| Compound | Method | Interface binding energy [meV/Å^2] | Interlayer separation [Å] | Interface dipole potential step [eV] |
|---|---|---|---|---|
| 2D heterostructure WSi₂N₄/SnS₂ | r2SCAN+rVV10 | 16.19 | 3.375 | -0.105 |